1. alpha-PbO2-type germania, O_i: r2SCAN with HSE06 band edges (remark: further charges may be stable) emission bandwidth at 300 K for electron capture by a center of charge +1 0.75 eV
2. cadmium pyroborate (Cd2B2O5) in No. 2, Be_B, atomic position 2i: 0.32, 0.87, 0.18: r2SCAN with HSE06 band edges emission bandwidth at 300 K for electron capture by a center of charge 0 0.69 eV
3. tin disulfide (SnS2) in No. 166, Al_Sn, 6c site (0, 0, 0.44): r2SCAN+rVV10 with HSE06 band edges emission bandwidth at 300 K for electron capture by a center of charge 0 0.43 eV
4. AlGaS4Sr in No. 125, Ga_Sr: r2SCAN with HSE06 band edges (remark: further charges may be stable) emission bandwidth at 300 K for electron capture by a center of charge +1 0.54 eV
5. zinc blende gallium arsenide in No. 216, Fe_i: r2SCAN with HSE06 band edges luminescence band width at 300 K for capture of a hole by the defect with charge 0 0.23 eV
6. Ga4TiO8 in C2/m, Ga on Ti's site: r2SCAN with HSE06 band edges emission bandwidth at 300 K for electron capture by a center of charge 0 0.67 eV
7. Ba2Hf3O8 in No. 12, Cl_O, atomic position 4i: 0.4, 0, 0.53: r2SCAN with HSE06 band edges (remark: further charges may be stable) luminescence band width at 300 K for capture of a hole by the defect with charge 0 0.70 eV
8. ferroelectric orthorhombic zirconium dioxide, C_O, 4a site at (0.13, 0.43, 0.36): HSE06 hybrid DFT (remark: further charges may be stable) emission bandwidth at 300 K for electron capture by a center of charge +3 0.71 eV
9. high-pressure clinoenstatite (magnesium metasilicate) in No. 15, Mg_Si: r2SCAN with HSE06 band edges emission bandwidth at 300 K for electron capture by a center of charge -1 0.77 eV
10. As4Si2Sr3 in No. 15, Sn_As, frac. coords [0.25, 0.2, 0.28], Wyckoff symbol 8f: r2SCAN+rVV10 with HSE06 band edges luminescence band width at 300 K for capture of a hole by the defect with charge -1 0.25 eV
11. Sr3ScP3 in P21/c, Sc on Sr's site, site 4e at 0.31 0.74 0.79: r2SCAN+rVV10 with HSE06 band edges (remark: further charges may be stable) luminescence band width at 300 K for capture of a hole by the defect with charge 0 0.27 eV
12. alpha-aluminium fluoride in No. 167, V_F: DD-RSH-CAM luminescence band width at 300 K for capture of a hole by the defect with charge 0 1.11 eV
13. RbAlSiO4 in Pna21, Rb vacancy: r2SCAN with HSE06 band edges (remark: further charges may be stable) emission bandwidth at 300 K for electron capture by a center of charge 0 0.82 eV
14. ordered Hf0.5Zr0.5O2 in No. 65, V_O, on the 4j site with fractional coordinates 0, 0.19, 0.5: r2SCAN with HSE06 band edges (remark: further charges may be stable) luminescence band width at 300 K for capture of a hole by the defect with charge +1 0.63 eV
15. Ba6Nb4O18Sn in No. 166, F_O, Wyckoff position 18h (0.16, 0.84, 0.53): r2SCAN with HSE06 band edges (remark: further charges may be stable) luminescence band width at 300 K for capture of a hole by the defect with charge 0 0.55 eV
16. ordered Hf0.25Ti0.75O2 in No. 2, H_i: r2SCAN with HSE06 band edges luminescence band width at 300 K for capture of a hole by the defect with charge 0 0.52 eV